DFT results

r²SCAN+rVV10 gives the (10-10) surface of hexagonal (P-3m1) La2O3 (clean, lowest-energy termination found) (remark: not checked against measurements) a surface energy of 1.65 J/m².
r²SCAN+rVV10 gives the (011) surface of non-polar orthorhombic (Pbcn) Hf0.5Zr0.5O2 (with water at a chemical potential of -1.0 eV from a free molecule's energy at 0 K, lowest termination found) (remark: this method missed its lab check) a surface energy of 1.14 J/m².
r²SCAN+rVV10 predicts that the (110) surface of α-PbO2-type (Pbcn) GeO2 (clean, lowest-energy termination found) (remark: not checked against measurements) has a surface energy of 1.71 J/m².